We ran rev-vdW-DF2 on the reaction Al(CH3CH(CH2)CH3)3* → Al(CH3CH(CH2)CH3)2* + CH3CH(CH2)CH3* on Al-terminated θ-CuAl2(001) precovered with 1.6 Me-amd per nm² (1.83 nm² cell, Me-amd: N,N'-dimethylacetamidinate) and found that its Al-C distance in the transition state (breaking bond) is 2.63 Å, its magnitude of the transition state's imaginary frequency (rigid slab) is 86 cm-1, its net Bader charge on the adsorbate in the transition state is -0.55 e and its zero-point correction to the forward barrier is 0.00 eV.